HSE06 hybrid DFT gives K3ClBr2 (space group P-3m1) an atomic volume of 35 Å3/atom. HISS predicts that orthorhombic MnNiLaGe₂ (space group F222, #22) has a net magnetization of 0.9 Bohr magnetons per atom. TASK predicts that wolframite-type NbGaO₄ (remark: doubtful) has a directionally averaged hole effective mass (harmonic mean) of 2.215 mₑ. vdW-DF-cx gives Cd2Si2PSbAs2 (space group C2) (remark: doubtful: it includes the strain energy of another functional's geometry) a ΔH_mix relative to Cd₂Si₂PAs₃ (C2) and Cd₂Si₂PSb₃ (C2) of 6.028 meV atom⁻¹.